Computed values

formula, symmetry, system, functional, remark, surface energy [J/m²]
(11-2) SrLaMgSbO6 surface, "Pc, monoclinic", -, DFT-r2SCAN, -, 1.4
TlPO2F2 (thallium difluorophosphate), "Cmcm, orthorhombic", (111) face, r2SCAN+rVV10, perhaps lowered by a distortion, 0.3
(010) PdPtRu2Te8 surface, "P-1, triclinic", -, r2SCAN+rVV10, -, 0.7
(SF6)(F2), R-3, (2-1-19) surface, r2SCAN+rVV10, -, 0.1
(001) Th3UC4 surface, "P4/mmm, tetragonal", -, r2SCAN+rVV10, -, 1.1
TaIr2, Pnma, (210) surface, DFT-r2SCAN, -, 2.6
WNiB, Pnma, "(001) surface, no spin", DFT-PBEsol, -, 3.5
(110) MoFeSi surface, "F-43m, cubic", spin-restricted, DFT-r2SCAN, -, 3.0
(001) Al5Si18C20PN4 surface, "Pm, monoclinic", -, DFT-r2SCAN, may be polar, 3.4
LaDy5Al6O18, Pmc21, (211) surface, DFT-r2SCAN, -, 1.9
BSe (boron monoselenide), "Cmc21, orthorhombic", (011) face, r2SCAN+rVV10, -, 0.4
PaVO5, Pbcm, (031) surface, DFT-PBEsol, -, 0.6
OsB, P-6m2, (30-31) surface, DFT-r2SCAN, -, 3.4
MgZnAs4, F222, (100) surface, DFT-r2SCAN, -, 0.6
(123) Ti5Ga2 surface, "Imma, orthorhombic", -, DFT-PBEsol, -, 2.1
(110) Li4CuGa2SbS8 surface, "Pmn21, orthorhombic", -, r2SCAN+rVV10, -, 0.5